First-principles data

GGA-PBEsol gives Na6CTe [P-6m2] a lattice constant a of 5.040 Å, a lattice constant c of 9.101 Å, a density of 2.302 g/cm³ and a mean distance to the nearest neighbour of 2.693 Å.

GGA-PBEsol gives GeSi3 [Pmm2] (at 2 GPa) a lattice constant a of 3.863 Å, a lattice constant b of 11.59 Å, a lattice constant c of 5.447 Å, a density of 3.205 g/cm³, a mean distance to the nearest neighbour of 2.350 Å and a shortest distance from Si to its first shell of neighbours of 2.335 Å.